Calculated properties

LiBTe$_2$ (I-42d, tetragonal)
functional: G0W0@r2SCAN (with r2SCAN's spin-orbit coupling added)
computed least direct gap by G0W0 with spin-orbit coupling: 2.15 eV
computed excess of the least direct gap over the band gap by G0W0 with spin-orbit coupling: 0.00 eV

Cs$_3$AgAl$_4$O$_8$ (Pca2$_1$, orthorhombic)
functional: G0W0@r2SCAN (with r2SCAN's spin-orbit coupling added)
computed least direct gap by G0W0 with spin-orbit coupling: 4.79 eV
computed excess of the least direct gap over the band gap by G0W0 with spin-orbit coupling: 0.02 eV

half-Heusler ZrPdPb
functional: G0W0@r2SCAN (with r2SCAN's spin-orbit coupling added)
computed least direct gap by G0W0 with spin-orbit coupling: 1.12 eV
computed excess of the least direct gap over the band gap by G0W0 with spin-orbit coupling: 0.57 eV

Cd4Te3S (P3m1)
functional: G0W0@r2SCAN (with r2SCAN's spin-orbit coupling added)
computed least direct gap by G0W0 with spin-orbit coupling: 1.07 eV
computed excess of the least direct gap over the band gap by G0W0 with spin-orbit coupling: 0.00 eV